First-principles data

Formula  Space group  Theory  net magnetization [μB/atom]
tetragonal BePdSe2  P4_2/mmc  DFT-r2SCAN  0.00
monoclinic Nb9Se2S2  C2/m  DFT-r2SCAN  0.00